Calculated properties

crystal & symmetry & theory & lowest zone-center optical phonon frequency (negative if imaginary) [1/cm] \\
\hline
CdGaS$_{2}$Cl & P2/m, monoclinic & MACE-MPA-0 (machine-learned potential) & -32.99 \\